DFT results

compound, symmetry, case, method, remark, electron affinity (EA) [eV], observed
HfO4Sr2 (0 1 0) surface, No. 55, 10.3 Å film, PBE0@PBE, -, 0.95, -
Cl5K3Na2 (0 1 0) surface, No. 71, 9.1 Å film, PBEsol, -, 1.35, -
PtSnTe4, -, "(110)-cut slab, about 11 Å thick ({100} on the underlying cubic axes), with Hf for the outermost Pt", PBEsol, -, 4.60, -
As2BGa2Sb (11-20) surface, No. 156, 3.9 Å film, PBEsol, -, 3.91, -
InGaN2, P3m1, "(11-20) surface, 6.7 Å film", PBE+D3(BJ), -, 4.34, -
sodium chloride, -, "(110)-cut slab, about 8 Å thick, with Li for the outermost Na", HSE06@PBE, -, 2.10, -
ferroelectric orthorhombic zirconia (1 0 0) surface, -, 7.9 Å film, r2SCAN, -, 3.57, ZrO2 (phase not stated): electron affinity = 2.4 eV
AlN, Fm-3m, "(110) surface, 8.6 Å film", HSE06, -, 3.17, "AlN (wurtzite, P63mc): electron affinity = 1.9 eV (298 K)"
LiNbO3-type lithium tantalate (11-20) surface, -, 5.1 Å film, HSE06@PBE, -, 1.84, -
Al2SeS, -, sheet, PBE+D3(BJ), doubtful, 3.94, -
SnPbSSe, -, sheet, r2SCAN, -, 2.86, -
AgLiTe (1 1 0) surface, No. 216, 6.9 Å film, HSE06@PBE, -, 3.43, -
MoSSe, P-3m1, "sheet, 3 layers", r2SCAN+rVV10, doubtful, 4.70, -
AlN4Sc2Y (0 1 0) surface, No. 8, 6.3 Å film, PBEsol, -, 2.12, -
Al2GaIn2Sb5 (11-20) surface, No. 160, 4.5 Å film, PBE, -, 3.78, -
lanthanum oxyfluoride (1 1 0) surface, No. 216, 10.2 Å film, SCAN, -, 0.67, -
tetragonal bismuth oxybromide, -, "2D sheet, 3 layers", r2SCAN+D3(BJ), -, 4.80, -
orthorhombic barium iodide (0 1 0) surface, No. 62, 10.9 Å film, optB88-vdW, -, 2.69, -
rutile tin dioxide (0 0 1) surface, No. 136, 6.4 Å film, WC, -, 6.30, SnO2 (P42/mnm): electron affinity = 5 eV
wurtzite SnC, P63mc, "(11-20) surface, 7.1 Å film, hydrogen-capped", PBE0@PBE, -, 1.34, -
BaSrF2Cl2, Imma, "(110) surface, 6.5 Å film", PBE+D4, -, 1.49, -
hexagonal diamond silicon (10-10) surface, No. 194, "10.0 Å film, hydrogen-capped", revTPSS, -, 3.85, -
arsenic telluride, No. 12, "2D sheet, 3 layers", PBE0@PBE, -, 3.89, -
3R-WS2, R3m, "sheet, 3 layers", LDA, doubtful, 4.21, -
Ga8S3Se5, -, 2D sheet, MS2, -, 3.66, -
rutile titanium dioxide (1 1 0) surface, -, 9.7 Å film, PW91, -, 5.96, "TiO2 (rutile, P42/mnm): electron affinity = 3.9 eV (approximate)"
GeSi3 (11-20) surface, No. 156, "5.8 Å film, hydrogen-capped", LDA, -, 3.13, -
Ga2PAs, P3m1, "(11-20) surface, 5.9 Å film", PBEsol, -, 4.61, -
ilmenite-type MgSnO3, R-3, "(0001) surface, 9.3 Å film", PBE, -, 2.70, -
In4Se3S, C2/m, "sheet, 1 layer", HSE06@PBE, doubtful, 4.15, -
2H-tin disulfide, No. 164, "2D sheet, 1 layer", revPBE+D3(BJ), -, 5.40, SnS2 (P-3m1): electron affinity = 4.24 eV
GeO4Si (1 1 0) surface, No. 20, 15.2 Å film, PBE+D3, -, 4.23, -